Crystal	Case	Method	Remark	Adsorption free energy in the harmonic approximation at 200 °C and 10 Pa [eV]	Adsorption free energy in the harmonic approximation at 300 °C and 10 Pa [eV]	Adsorption free energy in the harmonic approximation at 400 °C and 10 Pa [eV]
SiH3OCH(CH3)2 adsorbed on Si-terminated C49-TiSi2(021) (axes a < c < b)	-	rev-vdW-DF2	this method missed its lab check on binding energies	0.72	0.98	1.24
HF adsorbed on Si-terminated t-MoSi2(112)	-	rev-vdW-DF2	this method missed its lab check on binding energies	0.67	0.85	1.04
SiH3N(C(CH3)(NCH3))(CH3) adsorbed at the δ-Ni2Si(100) facet terminated by nickel atoms (cell edges ordered b < a < c)	-	optB88-vdW//rev-vdW-DF2	the same calculation in rev-vdW-DF2 missed its lab check on binding energies; some starts fell apart, so it may be short-lived	-1.21	-0.90	-0.58
N2H4 adsorbed on Pt(111)	-	rev-vdW-DF2	this method missed its lab check on binding energies	-0.30	-0.06	0.17
SiBrCl3 adsorbed on Si-terminated ZrSi2(021) (axes c < a < b)	-	rev-vdW-DF2	this method missed its lab check on binding energies	0.86	1.11	1.35
C2H2/Cu(111) adsorption system	-	rev-vdW-DF2	this method missed its lab check on binding energies	-0.25	0.00	0.25
SiCl2I2 on the mixed cobalt/silicon-terminated CoSi (100) surface	-	rev-vdW-DF2	this method missed its lab check on binding energies; an adsorbed state has a lower form, perhaps behind a barrier	-0.10	0.17	0.43
AlH2(N(CH3)2) adsorbed on Al-terminated γ-TiAl(110)	-	RPBE//rev-vdW-DF2	the same calculation in rev-vdW-DF2 missed its lab check on binding energies	-0.09	0.19	0.46
SiF2 on (010)-oriented NiSi with a mixed Ni/Si terminating layer (crystal axes chosen so that b < a < c)	-	r2SCAN+rVV10//rev-vdW-DF2	the same calculation in rev-vdW-DF2 missed its lab check on binding energies; some starts fell apart, so it may be short-lived	-1.41	-1.15	-0.90
Al(acac)(CH3)2 adsorbed on Al-terminated RuAl(100)	acac: acetylacetonate	r2SCAN+rVV10//rev-vdW-DF2	the same calculation in rev-vdW-DF2 missed its lab check on binding energies	-1.07	-0.74	-0.41
HCHO adsorbed on Rh(111)	-	rev-vdW-DF2	this method missed its lab check on binding energies	0.17	0.43	0.69
N2H4 adsorbed on Ni(111)	-	r2SCAN+rVV10//rev-vdW-DF2	the same calculation in rev-vdW-DF2 missed its lab check on binding energies	-0.18	0.08	0.33